Crystal, Space group, System, Theory, Remark, Result
MgAg₂SnS₄, #82, -, GGA-PBE, -, hole effective mass (harmonic mean over directions) 0.388 m_e
Pb₄SSeTe₂, #25, -0.8% isotropic strain within the (010) plane, mBJ+SOC, doubtful, hole effective mass (harmonic mean over directions) 0.080 m_e
Zn₂SnSiO₆, #146, -, mBJ, doubtful, hole effective mass (harmonic mean over directions) 2.485 m_e
AgBiCl₄, -, 2D form, r2SCAN meta-GGA, doubtful, hole effective mass (harmonic mean over directions) 1.460 m_e
Li₂SbNbO₆, #148, +1% [112̄0] uniaxial strain, r2SCAN meta-GGA, doubtful, hole effective mass (harmonic mean over directions) 2.139 m_e
HfZr₂O₆, #5, -, r2SCAN+rVV10, doubtful, hole effective mass (harmonic mean over directions) 2.176 m_e
InGaScAlO₆, #146, "+1% uniaxial deformation along [0001], cell otherwise fixed", GGA-PBEsol, doubtful, hole effective mass (harmonic mean over directions) 2.518 m_e
Sc₂PbTiO₆, #123, -, GGA-PBE, doubtful, hole effective mass (harmonic mean over directions) 0.980 m_e
shcherbinaite (vanadia), -, +3% isotropic strain within the (100) plane, GGA-PBE, -, hole effective mass (harmonic mean over directions) 4.967 m_e; strain energy Es 5.617 meV atom⁻¹; mean biaxial stress (tension positive) 2.013 GPa
NaYGe₂O₆, #123, at 4 GPa, revPBE, -, hole effective mass (harmonic mean over directions) 1.769 m_e
Sc₄AlBN₆, #156, -, r2SCAN meta-GGA, -, hole effective mass (harmonic mean over directions) 4.621 m_e
WMo₃S₈, #44, -, DFT-LDA, -, hole effective mass (harmonic mean over directions) 0.665 m_e
GePN3, Amm2, -, PBE+D3(BJ), -, hole effective mass (harmonic mean over directions) 0.851 m_e
AuGaCl₄, #12, -, PBE+D3(BJ), doubtful, hole effective mass (harmonic mean over directions) 3.256 m_e
Ga3AlAs4, Pmm2, +1% biaxial strain in the (100) plane, GGA-PBE, -, hole effective mass (harmonic mean over directions) 0.067 m_e; strain energy Es 2.015 meV atom⁻¹; mean biaxial stress (tension positive) 1.360 GPa
GeSn₂N₄, #11, -1.5% [001] uniaxial strain, GGA-PBEsol, doubtful, hole effective mass (harmonic mean over directions) 5.717 m_e